First-principles data

Cd2Ge2As3P (C2) (at 600 K) was studied in r2SCAN+rVV10, where its lattice heat conductivity equals 3.2 W/(m K), its κ_L (isotopically pure) equals 3.2 W/(m K), its polycrystalline lattice thermal conductivity (100 nm grain size) equals 1.7 W/(m K), its lattice contribution to the thermal diffusivity equals 1.9 mm²/s, its C_V/V equals 1.68 MJ/(m³ K) and its heat-capacity-weighted relative anharmonic linewidth (% of phonon frequency) equals 2.9.